CoPt₄Ni₃Si₄ [Pm] (-3% biaxial strain in the (001) plane) was studied in r²SCAN, where its a-axis lattice constant equals 5.705 Å, its lattice parameter b equals 3.566 Å, its c equals 7.288 Å, its density ρ equals 12.63 g/cm³, its average nearest-neighbor distance equals 2.317 Å and its minimum first-shell coordination distance d_min of Ni equals 2.224 Å.
Si3C2Ge [Cm] (-1.5% biaxial strain in the (001) plane) was studied in GGA-PBEsol, where its atomic volume equals 12.9 Å³ per atom.
Within GGA-PBEsol, HfV₂N [P4/nmm] is found to have an atomic volume of 12.5 Å³ per atom.
Na3CrCl6 [P-31c] was studied in PET-OMat-S (machine-learned potential), where its atomic volume equals 25.1 Å³ per atom.